DFT results

3R-NbS$_{2}$ (R3m) | LDA | DOS near E$_{F}$ (about ±0.2 eV) 0.838 states/eV per atom | mean magnitude of the group velocity on the Fermi surface 2.636 10⁵ m/s | VRH shear modulus G 32.39 GPa | E$_{Hill}$ 82.75 GPa | C11 193.8 GPa | C12 67.33 GPa